Simulation summary

Q: What does HSE give for the (110) surface of TiP2S6 [#43] (terminated by P over half a layer of S, 3 S and P, from the bulk band edges)?
A: The electron affinity is 4.2 eV.

Q: What does r2SCAN+U give for the (10-1) surface of VMg3O4 [#13] (terminated by VMg3O4 over VMg3O4, from the bulk band edges)?
A: The electron affinity is -0.2 eV.

Task: estimate the HSE result for the (010) surface of GaAgTeS [#9] (terminated by GaS over Te, from the bulk band edges).
Answer: electron affinity 4.2 eV

Task: estimate the HSE result for the (001) surface of Mn2Ba2OSe2F2 [#139] (terminated by half a layer of Se over Mn2O, from the bulk band edges).
Answer: electron affinity 3.6 eV

Q: What does r2SCAN+U give for the (010) surface of RuFeBa4O8 [#65] (terminated by Ba2O2 over FeRuO4, from the bulk band edges)?
A: The electron affinity is 1.9 eV.

Task: estimate the r2SCAN+U result for the (111) surface of WMnSrBaO6 [#216] (terminated by half a layer of Mn over BaO3, from the bulk band edges).
Answer: electron affinity 1.0 eV

Q: What does r²SCAN give for the (111) surface of Mg(NO3)2 [Pa-3] (ending in 3 O over N3O3, from the bulk band edges)?
A: The electron affinity is 4.0 eV.

Task: estimate the HSE result for the (10-116) surface of Mg4TeSe3 [R3m] (ending in Mg4TeSe3 over Mg4TeSe3, from the bulk band edges).
Answer: electron affinity 3.3 eV

Q: What does HSE give for the (110) surface of AuGeP [#5] (terminated by Ge over Au, from the bulk band edges)?
A: The electron affinity is 4.0 eV.

Task: estimate the HSE result for the (116) surface of K2NiF4-type MgRb2F4 [#139] (terminated by RbF over half a layer of F and Mg, from the bulk band edges).
Answer: electron affinity -0.5 eV

Q: What does HSE give for the (010) surface of CdBeS2 [Pmc21] (ending in Cd over S, from the bulk band edges)?
A: The electron affinity is 3.0 eV.

Task: estimate the HSE result for the (120) surface of Ag2HgSiS4 [Pmn21] (ending in Ag over S, Hg (out of HgS), S (out of HgS) and S, from the bulk band edges).
Answer: electron affinity 4.3 eV